Simulation summary

compound  system  method  remark  ΔE_sub [eV]
auricupride (AuCu3)  palladium incorporated on the gold sublattice (PdAu), 1/8 substitution  r2SCAN  doubtful  -0.39